r2SCAN+rVV10 run on Ga-doped polar orthorhombic ZrO₂ (Pca2₁) with Ga on 6.25% of cation sites and charge-compensating vacancies on 1.56% of O sites, epitaxially strained to the (111) plane of the polar phase at +2% biaxial strain, in its own lowest-energy orientation, single Zr₃₀Ga₂O₆₃ SQS (remark: not checked against measurements) finished: shortest edge of the pseudocubic cell = 5.083 Å, middle edge of the pseudocubic cell = 5.100 Å, longest edge of the pseudocubic cell = 5.309 Å
r2SCAN+rVV10 run on antipolar orthorhombic Hf₀.₅Zr₀.₅O₂ (space group Pbca) in which lanthanum substitutes for 3.12% of the cations and fluorine for 1.56% of the anions, zero pressure, one Zr₁₆Hf₁₅LaO₆₃F SQS (remark: not checked against measurements) finished: shortest edge of the pseudocubic cell = 5.038 Å, middle edge of the pseudocubic cell = 5.090 Å, longest edge of the pseudocubic cell = 5.253 Å
r²SCAN run on ZrO₂ + 12.5 at.% Y (cation basis), orthorhombic Pbca, antipolar, with 3.12% of O sites empty to balance the dopant charge, epitaxially strained to the (001) plane of the polar phase at 0% biaxial strain, in its own lowest-energy orientation, single Zr₂₈Y₄O₆₂ SQS (remark: not checked against measurements) finished: shortest edge of the pseudocubic cell = 5.107 Å, middle edge of the pseudocubic cell = 5.112 Å, longest edge of the pseudocubic cell = 5.298 Å
r2SCAN+rVV10 run on Sn-doped antipolar orthorhombic Pbca ZrO₂ with 6.25% of the cation sites occupied by Sn, epitaxially strained to the (111) plane of the polar phase at -2% biaxial strain, in its own lowest-energy orientation, single Zr₃₀Sn₂O₆₄ SQS (remark: not checked against measurements) finished: shortest edge of the pseudocubic cell = 5.000 Å, middle edge of the pseudocubic cell = 5.048 Å, longest edge of the pseudocubic cell = 5.223 Å
r2SCAN+rVV10 run on polar orthorhombic (Pca21) ZrO2 with Er on 6.25% of the cation sites and compensating vacancies on 1.56% of the O sites, clamped to the polar phase's (001) plane at 0% biaxial strain, in its own lowest orientation, one quasi-random Zr30Er2O63 cell (remark: not checked against measurements) finished: shortest edge of the pseudocubic cell = 5.075 Å, middle edge of the pseudocubic cell = 5.110 Å, longest edge of the pseudocubic cell = 5.279 Å
r²SCAN run on polar orthorhombic Hf₀.₅Zr₀.₅O₂ (No. 29) with 3.12% of the anions replaced by N and 1.56% of the O sites vacant to balance charge, epitaxially strained to the (001) plane of the polar phase at -2% biaxial strain, in its own lowest-energy orientation, single Hf₁₆Zr₁₆O₆₁N₂ SQS (remark: not checked against measurements) finished: shortest edge of the pseudocubic cell = 4.952 Å, middle edge of the pseudocubic cell = 5.157 Å, longest edge of the pseudocubic cell = 5.286 Å
r2SCAN+rVV10 run on monoclinic ZrO₂, space group P21/c, doped with praseodymium (18.8% of cation sites) and containing 4.69% compensating oxygen vacancies, zero pressure, one Zr₂₆Pr₆O₆₁ SQS (remark: not checked against measurements) finished: shortest edge of the pseudocubic cell = 5.223 Å, middle edge of the pseudocubic cell = 5.283 Å, longest edge of the pseudocubic cell = 5.353 Å
GGA-PBEsol run on non-polar orthorhombic (Pbcn) Hf0.5Zr0.5O2 with Sn on 6.25% of the cation sites, clamped to the polar phase's (111) plane at +2% biaxial strain, in its own lowest orientation, one quasi-random Hf15Zr15Sn2O64 cell (remark: not checked against measurements) finished: shortest edge of the pseudocubic cell = 5.016 Å, middle edge of the pseudocubic cell = 5.182 Å, longest edge of the pseudocubic cell = 5.533 Å
r²SCAN run on antipolar orthorhombic (Pbca) Hf0.5Zr0.5O2 with Mg on 3.12% of the cation sites, compensating vacancies on 1.56% of the O sites and uncompensated vacancies on 1.56% of the O sites, stress-free, one quasi-random Zr16Hf15MgO62 cell (remark: not checked against measurements) finished: shortest edge of the pseudocubic cell = 5.027 Å, middle edge of the pseudocubic cell = 5.090 Å, longest edge of the pseudocubic cell = 5.239 Å
HSE run on tetragonal (P42/nmc) Hf0.75Zr0.25O2 with Mg on 6.25% of the cation sites and compensating vacancies on 3.12% of the O sites, stress-free, one quasi-random Hf23Zr7Mg2O62 cell (remark: not checked against measurements; the tetragonal cell is distorted, and is tetragonal only on average) finished: shortest edge of the pseudocubic cell = 5.077 Å, middle edge of the pseudocubic cell = 5.078 Å, longest edge of the pseudocubic cell = 5.153 Å
HSE run on (Ba, Ta)-codoped t-Hf₀.₅Zr₀.₅O₂ (P42/nmc) with dopants on 3.12% and 6.25% of cation sites, respectively, zero pressure, one Zr₁₅Hf₁₄Ta₂BaO₆₄ SQS (remark: not checked against measurements; the tetragonal cell is distorted, and is tetragonal only on average) finished: shortest edge of the pseudocubic cell = 5.092 Å, middle edge of the pseudocubic cell = 5.111 Å, longest edge of the pseudocubic cell = 5.309 Å
GGA-PBEsol run on La,Ta co-doped antipolar orthorhombic Pbca Hf₀.₅Zr₀.₅O₂ with 6.25% La and 6.25% Ta on the cation sites, epitaxially strained to the (001) plane of the polar phase at +2% biaxial strain, in its own lowest-energy orientation, single Hf₁₄Zr₁₄La₂Ta₂O₆₄ SQS (remark: not checked against measurements) finished: shortest edge of the pseudocubic cell = 4.960 Å, middle edge of the pseudocubic cell = 5.173 Å, longest edge of the pseudocubic cell = 5.368 Å
HSE run on P21/c Hf₀.₅Zr₀.₅O₂ with 6.25% of the cations replaced by Sr and 6.25% by W, zero pressure, one Hf₁₄Zr₁₄Sr₂W₂O₆₄ SQS (remark: not checked against measurements) finished: shortest edge of the pseudocubic cell = 5.167 Å, middle edge of the pseudocubic cell = 5.199 Å, longest edge of the pseudocubic cell = 5.346 Å
r²SCAN run on La,P co-doped antipolar orthorhombic Pbca Hf₀.₅Zr₀.₅O₂ with 3.12% La and 3.12% P on the cation sites, zero pressure, one Hf₁₅Zr₁₅LaPO₆₄ SQS (remark: not checked against measurements) finished: shortest edge of the pseudocubic cell = 5.045 Å, middle edge of the pseudocubic cell = 5.120 Å, longest edge of the pseudocubic cell = 5.281 Å
GGA-PBEsol run on non-polar orthorhombic (Pbcn) HfO2 with La on 6.25% of the cation sites and compensating vacancies on 1.56% of the O sites, clamped to the polar phase's (001) plane at -2% biaxial strain, in its own lowest orientation, one quasi-random Hf30La2O63 cell (remark: not checked against measurements) finished: shortest edge of the pseudocubic cell = 4.943 Å, middle edge of the pseudocubic cell = 5.154 Å, longest edge of the pseudocubic cell = 5.696 Å
r²SCAN run on P21/c Hf₀.₅Zr₀.₅O₂ with 6.25% of the cations replaced by Al and 6.25% by Ta, epitaxially strained to the (001) plane of the polar phase at 0% biaxial strain, in its own lowest-energy orientation, single Hf₁₄Zr₁₄Al₂Ta₂O₆₄ SQS (remark: not checked against measurements) finished: shortest edge of the pseudocubic cell = 5.010 Å, middle edge of the pseudocubic cell = 5.264 Å, longest edge of the pseudocubic cell = 5.274 Å
r²SCAN run on Mg-doped polar orthorhombic ZrO₂ (Pca2₁) with Mg on 6.25% of cation sites and charge-compensating vacancies on 3.12% of O sites, epitaxially strained to the (001) plane of the polar phase at 0% biaxial strain, in its own lowest-energy orientation, single Zr₃₀Mg₂O₆₂ SQS (remark: not checked against measurements; the best-oriented polar phase is strongly distorted) finished: shortest edge of the pseudocubic cell = 5.077 Å, middle edge of the pseudocubic cell = 5.092 Å, longest edge of the pseudocubic cell = 5.257 Å
r²SCAN run on tetragonal (P42/nmc) HfO2 with Nd on 6.25% of the cation sites and compensating vacancies on 1.56% of the O sites, clamped to the polar phase's (001) plane at 0% biaxial strain, in its own lowest orientation, one quasi-random Hf30Nd2O63 cell (remark: not checked against measurements; the tetragonal cell is distorted, and is tetragonal only on average) finished: shortest edge of the pseudocubic cell = 5.054 Å, middle edge of the pseudocubic cell = 5.119 Å, longest edge of the pseudocubic cell = 5.275 Å